Simulation summary

With RPBE//rev-vdW-DF2, we obtain for RuO(OH)* → RuO* + OH* on Al/Ru-terminated RuAl(110) a transition-state energy relative to the adsorbed reactant of 0.61 eV.
Calculations on an As vacancy near the interface of Al2O3 on Ga-terminated GaAs(001) (4.7 Å into the GaAs from interface 1, the upper cation-terminated (001) face of GaAs against Al2O3, at a site bonded to 4 Ga) with HISS (remark: one site in one model; the defect moves or rebonds away from this site; the same calculation in HSE06 missed its lab check) yield a (-1/-3) charge transition level above the VBM of GaAs of 1.01 eV.
Calculations on the reaction AlH3(N(CH3)3)* → AlH3* + N(CH3)3* on Al/Ir-terminated IrAl(110) precovered with 6.8 Cl per nm² (1.02 nm² cell) with harmonic transition-state theory on optB88-vdW//rev-vdW-DF2 (remark: the same calculation in rev-vdW-DF2 missed its lab check on clean surfaces' barriers; any barrier to entering the layer is left out; may be too fast, as any rise to the separated fragments isn't counted) yield a base-10 logarithm of the reaction probability per incident gas molecule at 300 °C, if not blocked by the layer of 0.0.
Calculations on the aqueous cleavage of the B-N bond of B(NH2)2-NHB(NH2)2 (a cluster model of boron nitride) by water (helped by H3PO4) (3 further explicit waters, etchant at 1 mol/L, associative path) with ωB97M-V/C-PCM//B3LYP-D4 (remark: this method missed its lab check) yield a Gibbs free energy of the reactant complex relative to the separated reactants at 25 °C of 23.4 kJ mol⁻¹, a G(TS1) − G(separated reactants) for B–O bond formation with H transfer at 25 °C of 46.7 kJ mol⁻¹, a free energy of intermediate 1 (adduct) at 25 °C with respect to the separated reactants of 4.6 kJ mol⁻¹, a TS2 free energy referenced to the free reactants (H-transfer step, T = 25 °C) of 6.3 kJ mol⁻¹, a ΔG(separated reactants → adduct Int2) at 25 °C of -35.3 kJ mol⁻¹ and a Gibbs free energy change at 25 °C from the isolated reactants to the third transition state (transfer of hydrogen) of -20.5 kJ mol⁻¹.